DFT results

Formula & Space group & System & Theory & Remark & Result & measured \\
\hline
cubic palladium diarsenide & #205 & (001) slab, 11.9 Å thick film & DFT-r2SCAN & doubtful & density of states within about 0.2 eV of the Fermi level 0.176 states/eV per atom & - \\
hexagonal zirconium molybdenum nitride (ZrMoN2) & #187 & (11-20) slab, 7.5 Å thick film & DFT-PBE & - & work function 3.74 eV & - \\
YSc3AlN5 & Cm & - & DFT (LDA) & doubtful: the gap is so narrow that the bands may be inverted & mean electron mass 0.24 m_e & - \\
Bi2Sb2Se3Te3 & C2/m & (010) surface, 4.2 Å film & MACE-MPA-0 (machine-learned potential) & - & surface energy 0.20 J/m2 & - \\
RuFe & - & (110) film, about 8 Å thick, with Os for the outermost Ru & PBE+rVV10L & - & density of states within about 0.2 eV of the Fermi level 1.323 states/eV per atom; spin polarisation near the Fermi level -28.96 %; largest spin moment on one atom 2.724 μB & - \\
rhombohedral indium aluminum oxide (InAlO3) & #160 & - & HSE06@PBE & - & theoretical widest gap near the Fermi level 3.630 eV; theoretical gap between filled and empty levels 3.630 eV & - \\
cubic ordered InAs0.75P0.25 & #215 & - & DFT-PBE & - & lattice constant a 6.117 Å & - \\
SnGeTe2 & Cm & (010) surface, 4.3 Å film & DFT-PBEsol & - & mean distance to the nearest neighbour 2.803 Å; distance between the film's outermost nuclei 2.258 Å; shortest distance between two atoms 2.755 Å & - \\
rhombohedral Au-Ag compound AuAg3 & #166 & (11-20) slab, 8.6 Å thick film & DFT (LDA) & doubtful & density of states within about 0.2 eV of the Fermi level 0.254 states/eV per atom & - \\
wurtzite aluminum nitride & - & (10-10) slab, 10.8 Å thick film & DFT-PBEsol & - & electron affinity 3.08 eV & AlN (wurtzite, P63mc): electron affinity 1.9 eV (298 K) \\
hexagonal boron phosphide & #194 & 2D sheet, 3-layer stack & DFT (LDA) & - & ionization energy 5.34 eV & - \\
tetragonal CHf4N2 & #119 & point defect Vac_{Hf} (q = 0) (5-fold site), periodic cell with 35 atoms & DFT-PBE & - & density of states within about 0.4 eV of the Fermi level 0.452 states/eV per atom & - \\
trigonal copper zinc sulfide (CuZnS2) & #156 & point defect P_{S} (next to 1 Cu and 3 Zn), 5.56% P doping, +2% biaxial strain in the (0001) plane & DFT-PBEsol & - & lattice constant a 3.741 Å; lattice constant c 6.066 Å; mean distance from the doped site to its 4 nearest neighbours 2.310 Å; change in volume per atom -0.341 % & - \\
trigonal ordered MoS0.5Se0.5Te & #156 & point defect Sb_{Mo} (next to 6 Te), 1 of 8 replaced & r2SCAN+rVV10 & - & substitution energy 3.43 eV & - \\
Mg2SiO4 & P-3m1 & F substituting for O (site 1 of 2), 1 in 24 & DFT-r2SCAN & - & substitution energy 3.01 eV & - \\
trigonal ordered Si0.5Ge0.5 & #156 & point defect C_{Ge} (site 3 of 6), 1 of 18 replaced & DFT (LDA) & - & lattice constant a 3.834 Å; lattice constant c 18.99 Å; mean distance from the doped site to its 4 nearest neighbours 1.976 Å; change in volume per atom -3.627 % & - \\